Simulation summary

At the BLYP level, the CaMgAu<sub>2</sub>(11-20) surface in R-3m (9.3 Å film) shows a work function of 2.86 eV.
At the DFT (r2SCAN) level, the Sc<sub>2</sub>BiO<sub>2</sub>(101) surface in I4/mmm (3.5 Å film) shows a work function of 3.78 eV.